Computed values

Compound; Space group; System; Functional; V/N [Å^3/atom]
trigonal Cd₃SSe₃Zn; P3m1, trigonal; ε_[11̄00] = +0.75%, uniaxial; r2SCAN meta-GGA; 26.5